First-principles data

We ran RPBE on Mn at the (10-13)[1-210] symmetric tilt grain boundary of hcp Ru (one solute atom per 0.67 nm²) (remark: the same calculation in r2SCAN missed its lab check) and found that its energy change on moving the solute from a substitutional site in bulk Ru to the most stable segregation site is -0.24 eV.